| crystal | system | functional | remark | result |
|---|---|---|---|---|
| O at an interstitial site in amorphous In-Zn oxide (In:Zn = 5:1 at. ratio) | site hosting a peroxo group at defect charge 0, one O bound to two In (2.13, 2.21 Å) and the other to three In (2.14, 2.33, 2.63 Å) | DD-PBE0 | a learned potential made the glass; not checked against measurements, and a related check on crystals missed; a single hole may be bound too weakly; one site in one model; includes a lasting rearrangement of the glass | transition level below conduction band (0/-1) 0.18 eV |
| amorphous Ga-Zn oxide (Ga:Zn = 2:1) | Ga atom (with a share of the trapped electrons; neighbours O at 1.90, 1.90 and 1.92 Å; nearest metal Ga at 2.46 Å; 3.9 Å from the defect) at an O vacancy holding one H (charge -1; as H on metal; the missing O was bonded to 2 Ga and 1 Zn; nearest metals Ga at 1.6 Å, Zn at 1.8 Å, Ga at 3.1 Å, Zn at 3.4 Å and Ga at 3.5 Å) | r²SCAN | such values missed their lab check; a learned potential made the glass; metals trap two of the electrons | quadrupole coupling C_Q of ⁷¹Ga 18.5 MHz; field-gradient asymmetry η 0.77 |
| zinc blende ZnO with Li on 16.7% of the cation sites and Y on 16.7% of the cation sites | stress-free, one quasi-random Zn32Li8Y8O48 cell | r2SCAN+rVV10 | - | effective coordination number of Zn 3.9; mean bond length of Zn 1.968 Å; effective coordination number of Y 4.0; mean bond length of Y 2.153 Å; effective coordination number of Li 3.8; mean bond length of Li 1.959 Å |
| step MoCl4* + Si* → MoCl3* + SiCl* on Mo5Si3(110) with Si termination | - | harmonic transition-state theory on optB88-vdW//rev-vdW-DF2 | the same calculation in rev-vdW-DF2 missed its lab check on barriers; the barrier may be far too high, as the path may not begin at the reactant's lowest pose; the path may not begin at the reactant's pose | log10 of the backward rate constant in s⁻¹ (300 °C, per site at unit coverages) -4.0 |
| hydroxylated m-HfO2(001) (7.6 bridging OH nm⁻²) | reaction O-H* + Ta(NMe2)5 → O-Ta(NMe2)4* + HNMe2 (first ligand exchange), 1.06 nm² surface cell | r2SCAN+rVV10 | not checked against measurements | adsorption energy before reaction (negative if bound) -1.21 eV; reaction energy (from the separated reactants to the separated products) -1.03 eV; reaction energy (from the separated reactants to the separated products, at the best site found) -1.73 eV; reaction energy (from the separated reactants to the adsorbed products, before desorption) -1.27 eV; desorption energy of the gaseous product 0.23 eV |
| uncovered (0001) face of ruthenium | band of the in-plane vibration of H bonded to three Ru (2 modes per cell) at the reacting site after the step Et* → CH2=CH2* + H* (earlier: Et is adsorbed alone), cell area 1.0 nm² | r2SCAN+rVV10 | not checked against measurements; the product may have lower forms | infrared intensity (per cell, field normal to the surface) 0.1 km/mol |
| a free-standing (-111) film of 6 cation layers cut from monoclinic (P21/c) HfO2 | 2×1 cell, bare, doped with 2 La for Hf and 1 O vacancy per 87 Å² cell, dopants in the outermost cation layer | r2SCAN+rVV10 | this method missed its lab check | segregation energy from the film's middle (negative if favorable) -1.984 eV per La |
| sinoite (Si2N2O) | Mn_Si defect, charge -1, spin 2, about C1 symmetry, nucleus: Si with 1 O at 1.64 Å and 3 N at 1.68 to 1.74 Å, 3.16 Å from the atom with the most spin | r2SCAN on HSE06 geometries | - | net spin on the atom (in its Voronoi cell) 0.011 electrons |
| surface reaction SiH3F* → SiH3* + F* over ZrSi2(021), Si-terminated, axes c < a < b | - | RPBE//rev-vdW-DF2 | not checked against measurements | reaction energy (each species adsorbed separately) -0.85 eV |
| 3C-GaP | As_Ga defect, spin-polarized, total moment 0 μB at charge state 0 and 1 μB at charge state -1 | r²SCAN | other motions may carry the capture; the carrier changes its orbital on the way; from an extrapolated curve; such barriers missed their lab check, and real ones can be far lower | Marcus capture barrier (hole capture at charge -1) 0.92 eV |
| arsenic dangling bond with two Ga neighbours and one Al neighbour plus an added H atom, near an Al2O3/GaAs(001) (As-terminated) interface | depth 1.0 Å in GaAs from interface 2, between its lower As-terminated (001) face and Al2O3 | HISS | one site in one model; a lower structure may be missing; the same calculation in HSE06 missed its lab check | transition level above valence band of GaAs (+2/0) 0.32 eV |
| tetragonal (P42/nmc) HfO2 with Gd on 6.25% of the cation sites and compensating vacancies on 1.56% of the O sites | clamped to the polar phase's (001) plane at +1% biaxial strain, in its own lowest orientation, one quasi-random Hf30Gd2O63 cell | r2SCAN+rVV10 | this method missed its lab check; the tetragonal cell is distorted, and is tetragonal only on average | energy relative to the polar Pca21 film 23.0 meV per formula unit |
| gaseous BMe(NEtMe) | name: (ethylmethylamido)(methyl)boron | G0W0@ωB97X-D3(BJ)//ωB97X-D3(BJ) | not checked against measurements | binding energy of occupied level 7 (counted from the highest, with levels of like energy grouped) 14.0 eV; binding energy of occupied level 8 (counted from the highest, with levels of like energy grouped) 14.3 eV; binding energy of occupied level 9 (counted from the highest, with levels of like energy grouped) 14.9 eV; binding energy of occupied level 10 (counted from the highest, with levels of like energy grouped) 15.3 eV; binding energy of occupied level 11 (counted from the highest, with levels of like energy grouped) 16.1 eV; binding energy of occupied level 12 (counted from the highest, with levels of like energy grouped) 17.2 eV |
| protolytic elimination of CH4 from Al(CH3)2(NH2) + NH3 to form Al(CH3)(NH2)2 in the gas phase | - | transition-state theory with Eckart tunneling on PW6B95-D3(BJ)//ωB97X-D3(BJ) | the same calculation in ωB97M-V missed its lab check on rates | log10 of the rate constant in cm³ molecule⁻¹ s⁻¹ (100 °C, high-pressure limit) -18.1; log10 of the rate constant in cm³ molecule⁻¹ s⁻¹ (200 °C, high-pressure limit) -17.1; log10 of the rate constant in cm³ molecule⁻¹ s⁻¹ (300 °C, high-pressure limit) -16.3; log10 of the rate constant in cm³ molecule⁻¹ s⁻¹ (400 °C, high-pressure limit) -15.7 |
| the gas-phase dissociation S(NEtMe)2⁻ (in loosely held pieces) → S(NEtMe) + NEtMe⁻ | - | ωB97M-V//ωB97X-D3(BJ) | not checked against measurements; the ion is at best metastable | dissociation energy at 0 K 1.04 eV |
| a-SiO2 terminated by OSi(CH3)3 (2.1 nm⁻²) and OH (2.1 nm⁻²) | surface Si atom (bonded to O and 2 C, and to O of the adsorbate; 1.7 Å below the adsorbate-free surface's top heavy atom) beside reacted acetylacetone (enol) (turned into C6H11O2 (with CH3 from the slab, on Si)), adsorption density 0.69 nm⁻² | PBEsol ΔSCF on r2SCAN+rVV10 geometries | its lab check passed, but had no case like this; one small patch, and a learned potential made the glass; the surface is metastable, as it has a lower form; other products may be lower | core-level Si 2p3/2 binding energy (from the vacuum level of the adsorbate-free surface, calibrated to one measured line) 106.12 eV; core-level Si 2p3/2 binding-energy shift (relative to the substrate's own line) -2.01 eV |